Ti3Ru3P2S (P-6) | r2SCAN+rVV10 | net spin moment: 0.00 μ_B/atom
rhombohedral Co3NiSi4 (R3, #146) | r²SCAN | cell volume per atom: 10.6 Å³/atom
orthorhombic TaVCS2 (Pnma, #62) | r²SCAN | density: 6.58 g/cc | E_compound − E_competing phases: 127 meV/atom | cohesive energy per atom: 6.18 eV per atom | total density of states (TDOS) at EF: 0.25 per eV per atom
trigonal GaSiCN (P3m1, #156), temperature: 300 | r²SCAN | κph ∥ c (300 K, BTE, r2SCAN): 172.23 W m⁻¹ K⁻¹
trigonal Na3In2Hf4N8F (01-13) (P3m1, #156) | r²SCAN (remark: may be polar) | surface energy: 1.78 J/m²
orthorhombic RuCuZn4 (Amm2, #38) | r²SCAN | transport spin polarization (negative if minority spins dominate): 0.00 % | min. plasma freq. over all directions: 4.98 eV | maximum plasma frequency over all directions: 5.25 eV | ρλ: 11.0 10⁻¹⁶ Ω m² | product of bulk resistivity and mean free path along the most favourable axis: 10.2 10⁻¹⁶ Ω m² | resistivity–mean free path product along the least favorable axis: 11.5 10⁻¹⁶ Ω m²
MgIn2SnN4 (Pmn21), (210) surface | r2SCAN+rVV10 | surface energy: 1.77 J/m²
tetragonal Sr4PtAs2 (I-42d, #122) | r2SCAN+rVV10 | cell volume per atom: 29.1 Å³/atom